Crystal  Symmetry  System  Functional  Remark  Defect formation energy [eV]
La2Cu2GeSn  P-6m2  neutral antisite Ge on the Sn sublattice, vs. pure elements, 24 atoms/cell  PET-OMAD-S (machine-learned potential)  -  -0.21
TiMn2S6  P-3m1  neutral S vacancy (site 2 of 3), vs. pure elements, 36 atoms/cell  N12  doubtful: it includes the strain energy of another functional's geometry  1.37
Hf4ZnInN2  P-6m2  neutral Hf-on-Zn antisite, 32-atom cell, from the pure elements  HSE06 hybrid DFT  doubtful: it includes the strain energy of another functional's geometry  1.27
Nb2Co12P7  P-6  neutral antisite Co on the P sublattice (next to 9 Co), vs. pure elements, 42 atoms/cell  r2SCAN meta-GGA  doubtful: it includes the strain energy of another functional's geometry  2.55
MgPd2Ga  Fm-3m  neutral antisite Ga on the Mg sublattice, vs. pure elements, 32 atoms/cell  HSE06 hybrid DFT  doubtful: it includes the strain energy of another functional's geometry  0.36
Ca3Cu2Mn2As4  P-3m1  neutral Ca vacancy (12-fold site), 33-atom cell, from the pure elements  DFT (PBEsol)  -  3.47
BaPtIn3  P4/nmm  neutral interstitial In, vs. pure elements, 30 atoms/cell  DFT (PBEsol)  -  1.08
Hf4MoPd3  P4/mmm  neutral antisite Mo on the Hf sublattice (8-fold site), vs. pure elements, 32 atoms/cell  r2SCAN meta-GGA  -  1.66